Q: What does DFT (r2SCAN) give for orthorhombic La2Pt2InSnGe2 (Pmmn, No. 59)?
A: The mean atomic volume is 23.0 Å^3/atom.

Task: estimate the DFT (r2SCAN) result for cubic double perovskite Sr2AlTaO6.
Answer: clamped-ion dielectric permittivity ε(∞) 4.02, wavenumber of the lowest optical phonon at the Γ point 47 1/cm and highest zone-centre vibrational frequency including the LO shift 868 1/cm

Task: estimate the r2SCAN+rVV10 result for cubic AcRh3B (Pm-3m, No. 221) (remark: the magnetic order is undecided).
Answer: max. atomic moment 0.21 μ_B, spontaneous magnetization 0.08 T, abs((N_↑ − N_↓)/(N_↑ + N_↓)) at E_F 45 % and magnetic energy difference ΔE = E_other − E_FM (lowest-energy other order) 3 meV per magnetic atom

Task: estimate the HSE (33% exact exchange) defect energies in mass action result for Li-doped ZnTe (10^20.5 cm⁻³) grown at 1000 °C with an anion share of 1.
Answer: log10 hole carrier concentration (cm-3) 19.74

Q: What does vdW-DF3-opt2 give for triclinic As4XeKrO6 (P1, No. 1)?
A: The total magnetic moment per atom is 0.00 μ_B/atom.

Q: What does r2SCAN+rVV10 give for monoclinic LiBiO2 (C2/c, No. 15)?
A: The total magnetic moment per atom is 0.00 μ_B/atom.

Task: estimate the PBEsol result for GaN: GaN with 1 C, 1 Si and 2 H added, and 1 Ga removed, in charge state +2, structure fa6757.
Answer: relative energy (starting structure = 0) -0.13 eV

Q: What does r2SCAN+rVV10 give for monoclinic BaSrP2O7 (P21, No. 4)?
A: The total magnetic moment per atom is 0.00 μ_B/atom.